Computed values

CsMg2RhTa3O11(OH) [P-1] | DFT (r2SCAN) | crystallographic density D$_{x}$ 6.63 g/cm^3 | energy relative to competing phases 48 meV atom⁻¹ | cohesive energy per atom 6.09 eV per atom
BaThSc$_{2}$Ge$_{2}$N [P4/nmm] | DFT (r2SCAN) | crystallographic density D$_{x}$ 6.38 g/cm^3 | energy relative to competing phases -1 meV atom⁻¹ | cohesive energy per atom 5.29 eV per atom | DOS at the Fermi level 0.34 per eV per atom
RbGaGe [P4/nmm] | r2SCAN+rVV10 | crystallographic density D$_{x}$ 4.68 g/cm^3 | energy relative to competing phases 60 meV atom⁻¹ | cohesive energy per atom 2.84 eV per atom | DOS at the Fermi level 0.21 per eV per atom
Co$_{5}$Ga$_{3}$ [Cmmm] | DFT (r2SCAN) | crystallographic density D$_{x}$ 9.03 g/cm^3 | energy relative to competing phases 4 meV atom⁻¹ | cohesive energy per atom 4.16 eV per atom | DOS at the Fermi level 0.27 per eV per atom
W$_{2}$AlB$_{2}$ [I$\bar{4}$m2] | DFT (r2SCAN) | crystallographic density D$_{x}$ 12.49 g/cm^3 | energy relative to competing phases 19 meV atom⁻¹ | cohesive energy per atom 6.71 eV per atom | DOS at the Fermi level 0.28 per eV per atom
Hf$_{12}$CdPbGe$_{4}$C$_{6}$ [P$\bar{6}$] | DFT (r2SCAN) | crystallographic density D$_{x}$ 11.87 g/cm^3 | energy relative to competing phases 59 meV atom⁻¹ | cohesive energy per atom 6.71 eV per atom | DOS at the Fermi level 0.37 per eV per atom
Ni$_{4}$In$_{2}$RhRuO$_{12}$ [R3] | r2SCANh | crystallographic density D$_{x}$ 6.80 g/cm^3 | energy relative to competing phases 78 meV atom⁻¹
K$_{3}$Zn$_{3}$As$_{2}$P [Cmcm] | DFT (r2SCAN) | crystallographic density D$_{x}$ 3.58 g/cm^3 | energy relative to competing phases 0 meV atom⁻¹ | cohesive energy per atom 2.39 eV per atom
TaMnSb [F$\bar{4}$3m] | DFT (r2SCAN) | crystallographic density D$_{x}$ 10.79 g/cm^3 | energy relative to competing phases 156 meV atom⁻¹ | cohesive energy per atom 4.62 eV per atom | DOS at the Fermi level 0.31 per eV per atom
NaLiTi$_{7}$C$_{6}$N$_{2}$ [P3m1], non-spin-polarized | DFT (r2SCAN) | crystallographic density D$_{x}$ 4.07 g/cm^3 | cohesive energy per atom 6.30 eV per atom | DOS at the Fermi level 0.156 per eV per atom
Li$_{2}$HfN$_{2}$ [P6$_{3}$/mmc] | DFT (PBEsol) | crystallographic density D$_{x}$ 7.47 g/cm^3 | energy relative to competing phases 171 meV atom⁻¹
BiTa$_{5}$N$_{4}$ [P$\bar{6}$m2] | DFT (r2SCAN) | crystallographic density D$_{x}$ 14.54 g/cm^3 | energy relative to competing phases 354 meV atom⁻¹ | cohesive energy per atom 6.89 eV per atom | DOS at the Fermi level 0.33 per eV per atom
CaZr$_{20}$Nb$_{6}$N$_{27}$ [Fm$\bar{3}$m] | DFT (r2SCAN) | crystallographic density D$_{x}$ 7.30 g/cm^3 | energy relative to competing phases 56 meV atom⁻¹ | cohesive energy per atom 7.00 eV per atom | DOS at the Fermi level 0.30 per eV per atom
AgHgVO$_{4}$ [Pnma] | DFT (r2SCAN) | crystallographic density D$_{x}$ 7.03 g/cm^3 | cohesive energy per atom 4.18 eV per atom
Y23Ir20 [R-3m] | DFT (r2SCAN) | crystallographic density D$_{x}$ 10.75 g/cm^3 | energy relative to competing phases 0 meV atom⁻¹ | cohesive energy per atom 6.39 eV per atom | DOS at the Fermi level 0.26 per eV per atom
NiGeO$_{3}$ [R$\bar{3}$] | DFT (r2SCAN) | crystallographic density D$_{x}$ 6.21 g/cm^3 | energy relative to competing phases 28 meV atom⁻¹ | cohesive energy per atom 4.98 eV per atom